fcc Cu(111) / D513 Ni2Al3(11-20) junction, from bottom to top, 12:2 cell coincidence, strain no more than 2.8%, close-packed rows aligned / LAK + Landauer transport (remark: the same calculation in r2SCAN missed its lab check on sharp joins of pure metals; an idealized interface) / specific resistance 0.793 fΩ m² / mean electron reflection probability (incident from the lower Cu) 58.2 % / mean electron reflection probability (incident from the upper Ni2Al3) 15.6 % / Landauer conductance per area 0.4656 ×10¹⁵ S/m²
CsCl-type NiAl(110) / N-terminated rock-salt TaN(111) (7 atomic planes) / CsCl-type NiAl(110) junction, bottom layer first, near-coincidence cell with 8, 11 and 8 surface unit cells, strain no more than 2.4%, twist angles between neighbouring crystals' close-packed directions θ$_{1}$ = 8°, θ$_{2}$ = 8° / PBEsol + Landauer transport (remark: the same calculation in r2SCAN missed its lab check on sharp joins of pure metals; an idealized interface; a lower structure may exist) / specific resistance 6.10 fΩ m² / mean electron reflection probability 86.3 % / Landauer conductance per area 0.1414 ×10¹⁵ S/m²
Σ29 (423)[11-2] symmetric tilt grain boundary in fcc Ir / PBEsol + spin-orbit coupling + Landauer transport (remark: the same calculation in r2SCAN missed its lab check) / specific resistance 0.571 fΩ m² / mean electron reflection probability 51.7 % / Landauer conductance per area 0.9055 ×10¹⁵ S/m²
fcc Rh(111) / 6 atomic planes of Ta-terminated anti-CdI2-type Ta2N(0001) / fcc Rh(111) junction, layers given from bottom to top, coincidence supercell of 4:3:4 surface cells, strain ≤ 0.6%, close-packed directions rotated by 30° then 30° from one crystal to the next, both leads in the same orientation / r2SCAN + Landauer transport (remark: this method missed its lab check on sharp joins of pure metals; an idealized interface; it has moments that may be an artifact) / specific resistance 1.29 fΩ m² / mean electron reflection probability 74.1 % / Landauer conductance per area 0.5742 ×10¹⁵ S/m²
the Σ5 (430)/(100)[001] asymmetric tilt grain boundary in CsCl-type RuAl / r2SCAN + Landauer transport (remark: this method missed its lab check on pure metals' clean boundaries) / specific resistance 1.96 fΩ m² / mean electron reflection probability (incident from the (430) grain) 73.0 % / mean electron reflection probability (incident from the (100) grain) 71.0 % / Landauer conductance per area 0.3677 ×10¹⁵ S/m²
(122) twin grain boundary in MnP-structured NiSi / r2SCAN + Landauer transport (remark: this method missed its lab check on pure metals' clean boundaries) / specific resistance 1.53 fΩ m² / mean electron reflection probability 47.4 % / Landauer conductance per area 0.3086 ×10¹⁵ S/m²
Al-terminated θ-CuAl2(110) / 4 atomic planes of hcp Ru(0001) / Al-terminated θ-CuAl2(110) junction, bottom layer first, 1, 3 and 1 surface cells matched in that order, strain at most 3.1%, close-packed rows parallel / PBEsol + Landauer transport (remark: the same calculation in r2SCAN missed its lab check on sharp joins of pure metals; an idealized interface; may not be converged) / specific resistance 2.09 fΩ m² / mean electron reflection probability 65.7 % / Landauer conductance per area 0.3145 ×10¹⁵ S/m²
hcp Ru(0001) / I4/mmm Pt2Si(112) junction, from bottom to top, 15:4 cell coincidence, strain no more than 1.9%, close-packed rows aligned / LAK + Landauer transport (remark: the same calculation in r2SCAN missed its lab check on sharp joins of pure metals; an idealized interface) / specific resistance 1.60 fΩ m² / mean electron reflection probability (incident from the lower Ru) 77.0 % / mean electron reflection probability (incident from the upper Pt2Si) 49.1 % / Landauer conductance per area 0.3942 ×10¹⁵ S/m²
Σ51 (1 1 10)[1-10] symmetric tilt grain boundary in bcc W / LAK + Landauer transport (remark: the same calculation in r2SCAN missed its lab check) / specific resistance 1.06 fΩ m² / mean electron reflection probability 45.2 % / Landauer conductance per area 0.4274 ×10¹⁵ S/m²
the a fault with a vector of about [0.57 -0.57 0.57], which began as the antiphase boundary on (1 2 1) with displacement vector 1/2[1 -1 1] in CsCl-type ScAl / r2SCAN + Landauer transport (remark: this method missed its lab check on pure metals' clean boundaries; it slid to another displacement vector as it relaxed) / specific resistance 3.83 fΩ m² / mean electron reflection probability 59.4 % / Landauer conductance per area 0.1548 ×10¹⁵ S/m²
fcc Rh(111) / 1 atomic plane of rock-salt TiN(001) / fcc Rh(111) junction, layers given from bottom to top, coincidence supercell of 16:11:16 surface cells, strain ≤ 1.6%, close-packed directions rotated by 4° then 4° from one crystal to the next, leads in twin orientation / r2SCAN + Landauer transport (remark: this method missed its lab check on sharp joins of pure metals; an idealized interface; it has moments that may be an artifact) / specific resistance 0.859 fΩ m² / mean electron reflection probability 65.7 % / Landauer conductance per area 0.7642 ×10¹⁵ S/m²
the Σ11 (554)/(-1-18)[1-10] asymmetric tilt grain boundary in bcc Nb / LAK + Landauer transport (remark: the same calculation in r2SCAN missed its lab check) / specific resistance 0.714 fΩ m² / mean electron reflection probability (incident from the (554) grain) 56.6 % / mean electron reflection probability (incident from the (-1-18) grain) 57.8 % / Landauer conductance per area 0.8020 ×10¹⁵ S/m²
C11b MoSi$_{2}$(110) homojunction with an interfacial sulfur coverage of 7.1 atoms/nm², stacking from bottom to top, close-packed rows parallel / LAK + Landauer transport (remark: the same calculation in r2SCAN missed its lab check on sharp joins of pure metals; an idealized interface; sensitive to the cell, as the crystal has few channels) / specific resistance 10.9 fΩ m² / mean electron reflection probability 53.2 % / Landauer conductance per area 0.04874 ×10¹⁵ S/m²
fcc Ir(111) – a-Ta$_{3}$SiN$_{2}$ – fcc Ir(111) junction, a-Ta$_{3}$SiN$_{2}$ melt-quenched and about 10 Å thick, lowest-energy configuration among 3 small samples, ordered bottom → top, parallel close-packed directions, leads aligned to each other / PBEsol + Landauer transport (remark: the same calculation in r2SCAN missed its lab check on sharp joins of pure metals; a learned potential made the glass) / specific resistance 4.00 fΩ m² / mean electron reflection probability 88.5 % / Landauer conductance per area 0.2212 ×10¹⁵ S/m²
Σ9 (114)[1-10] symmetric tilt grain boundary in CsCl-type RhAl / r2SCAN + Landauer transport (remark: this method missed its lab check on pure metals' clean boundaries) / specific resistance 3.65 fΩ m² / mean electron reflection probability 62.3 % / Landauer conductance per area 0.1703 ×10¹⁵ S/m²
(10-12) twin boundary in WC-type WC / LAK + Landauer transport (remark: the same calculation in r2SCAN missed its lab check on pure metals' clean boundaries) / specific resistance 4.56 fΩ m² / mean electron reflection probability 48.3 % / Landauer conductance per area 0.1060 ×10¹⁵ S/m²
the bcc Mo(110) / 7.2 C atoms per nm² / hcp Ru(0001) junction, listed from the bottom up, matched at 14:15 surface cells, strained by up to 1.4%, each crystal's close-packed rows turned from the last one's by 11° / PBEsol + Landauer transport (remark: the same calculation in r2SCAN missed its lab check on sharp joins of pure metals; an idealized interface; a lower structure may exist) / specific resistance 1.15 fΩ m² / mean electron reflection probability (incident from the lower Mo) 55.9 % / mean electron reflection probability (incident from the upper Ru) 67.5 % / Landauer conductance per area 0.5378 ×10¹⁵ S/m²
[1$\bar{1}$00](11$\bar{2}$4) symmetric tilt GB (tilt axis, then GB plane) in hcp Hf / LAK + Landauer transport (remark: the same calculation in r2SCAN missed its lab check; may include another fault beside the boundary; a lower structure may exist; may depend on the cell's size; the boundary is a wide layer) / specific resistance 3.73 fΩ m² / mean electron reflection probability 66.8 % / Landauer conductance per area 0.1790 ×10¹⁵ S/m²
asymmetric ($\bar{1}$0 $\bar{3}$ $\bar{1}$)/(9 4 $\bar{3}$) interface between θ-CuAl$_{2}$ grains misoriented by 54° / PBEsol + Landauer transport (remark: the same calculation in r2SCAN missed its lab check on pure metals' clean boundaries; may not be converged) / specific resistance 0.978 fΩ m² / mean electron reflection probability (incident from the (-10 -3 -1) grain) 48.5 % / mean electron reflection probability (incident from the (9 4 -3) grain) 48.9 % / Landauer conductance per area 0.4976 ×10¹⁵ S/m²
bcc molybdenum (110) junction containing 7.1 silicon atoms per square nanometre at the interface, stacking from bottom to top, close-packed rows parallel / r2SCAN + Landauer transport (remark: this method missed its lab check on sharp joins of pure metals; an idealized interface; a lower structure may exist) / specific resistance 1.20 fΩ m² / mean electron reflection probability 58.1 % / Landauer conductance per area 0.4853 ×10¹⁵ S/m²
Σ37 (610)[001] symmetric tilt grain boundary in rock-salt TiN / PBEsol + Landauer transport (remark: the same calculation in r2SCAN missed its lab check on pure metals' clean boundaries) / specific resistance 1.60 fΩ m² / mean electron reflection probability 64.7 % / Landauer conductance per area 0.4041 ×10¹⁵ S/m²
the Σ59 (553)[1-10] symmetric tilt grain boundary in fcc Au / r2SCAN + Landauer transport (remark: this method missed its lab check) / specific resistance 0.292 fΩ m² / mean electron reflection probability 20.2 % / Landauer conductance per area 0.6898 ×10¹⁵ S/m²
Ir2Si-terminated MnP-type IrSi(101) / 2.4 O atoms per nm² / Ir2Si-terminated MnP-type IrSi(101) junction, aligned leads with parallel close-packed rows, layers given bottom to top / PBEsol + Landauer transport (remark: the same calculation in r2SCAN missed its lab check on sharp joins of pure metals; an idealized interface; may not be converged) / specific resistance 5.92 fΩ m² / mean electron reflection probability 60.1 % / Landauer conductance per area 0.1016 ×10¹⁵ S/m²
asymmetric 48.9° grain boundary (1 -4 0)/(-10 -2 7) (Σ51) in CsCl-type NiAl / LAK + Landauer transport (remark: the same calculation in r2SCAN missed its lab check on pure metals' clean boundaries; a form of nearly equal energy has another resistance) / specific resistance 0.842 fΩ m² / mean electron reflection probability (incident from the (1 -4 0) grain) 44.8 % / mean electron reflection probability (incident from the (-10 -2 7) grain) 47.1 % / Landauer conductance per area 0.5458 ×10¹⁵ S/m²
Σ3 (111)[1-10] symmetric tilt grain boundary in bcc Ta / PBEsol + Landauer transport (remark: the same calculation in r2SCAN missed its lab check; a lower structure may exist; may depend on the cell's size) / specific resistance 0.929 fΩ m² / mean electron reflection probability 62.1 % / Landauer conductance per area 0.6682 ×10¹⁵ S/m²
the asymmetric 44.4° grain boundary (1 -11 5)/(-1 -1 1) (Σ21) in fluorite NiSi2 / PBEsol + Landauer transport (remark: the same calculation in r2SCAN missed its lab check on pure metals' clean boundaries; may not be converged) / specific resistance 3.42 fΩ m² / mean electron reflection probability (incident from the (1 -11 5) grain) 65.6 % / mean electron reflection probability (incident from the (-1 -1 1) grain) 68.1 % / Landauer conductance per area 0.1953 ×10¹⁵ S/m²
the hcp Ti(0001) / bcc Mo(110) junction, listed from the bottom up, matched at 14:15 surface cells, strained by up to 0.7%, close-packed rows parallel / r2SCAN + Landauer transport (remark: this method missed its lab check; an idealized interface; may not be converged) / specific resistance 2.35 fΩ m² / mean electron reflection probability (incident from the lower Ti) 58.7 % / mean electron reflection probability (incident from the upper Mo) 75.2 % / Landauer conductance per area 0.2850 ×10¹⁵ S/m²
Σ35 (513)[11-2] symmetric tilt grain boundary in rock-salt HfN / PBEsol + Landauer transport (remark: the same calculation in r2SCAN missed its lab check on pure metals' clean boundaries) / specific resistance 0.955 fΩ m² / mean electron reflection probability 52.4 % / Landauer conductance per area 0.5483 ×10¹⁵ S/m²
Σ3 (55-1)/(117)[1-10] asymmetric tilt grain boundary in rock-salt ZrN / LAK + Landauer transport (remark: the same calculation in r2SCAN missed its lab check on pure metals' clean boundaries; may include another fault beside the boundary; a lower structure may exist) / specific resistance 2.09 fΩ m² / mean electron reflection probability (incident from the (55-1) grain) 70.6 % / mean electron reflection probability (incident from the (117) grain) 68.8 % / Landauer conductance per area 0.3344 ×10¹⁵ S/m²
asymmetric 42° grain boundary (1 0 0)/(3 2 0) in δ-Ni2Si / PBEsol + Landauer transport (remark: the same calculation in r2SCAN missed its lab check on pure metals' clean boundaries; may depend on the cell's size; a form of nearly equal energy has another resistance; may not be converged) / specific resistance 1.93 fΩ m² / mean electron reflection probability (incident from the (1 0 0) grain) 56.9 % / mean electron reflection probability (incident from the (3 2 0) grain) 56.5 % / Landauer conductance per area 0.2933 ×10¹⁵ S/m²
the fcc Rh(111) / 7.1 Si atoms per nm² / fcc Rh(111) junction, listed from the bottom up, close-packed rows parallel, the two leads aligned / r2SCAN + Landauer transport (remark: this method missed its lab check on sharp joins of pure metals; an idealized interface; it has moments that may be an artifact) / specific resistance 0.495 fΩ m² / mean electron reflection probability 51.8 % / Landauer conductance per area 1.047 ×10¹⁵ S/m²
Σ7 (111) twist grain boundary in fcc Cu / r2SCAN + Landauer transport (remark: this method missed its lab check) / specific resistance 0.103 fΩ m² / mean electron reflection probability 10.3 % / Landauer conductance per area 1.001 ×10¹⁵ S/m²